Simulation summary

one Re atom on free-standing monolayer 1H-MoS2 with two neighbouring empty S columns, at the transition state for passing through; r2SCAN+rVV10; deformation energy of the sheet 3.59 eV